DFT results

- AgGaAt4 [I-4]: r2SCAN+rVV10 conduction-band effective mass 0.26 m0
- rhodium(III) iodide [C2/m]: r2SCAN+rVV10 conduction-band effective mass 1.60 m0
- Na3GeTe3 [P21/c]: r2SCAN+rVV10 conduction-band effective mass 0.59 m0
- C8H10CdK2N2 [C2/c]: r2SCAN+rVV10 conduction-band effective mass 3.50 m0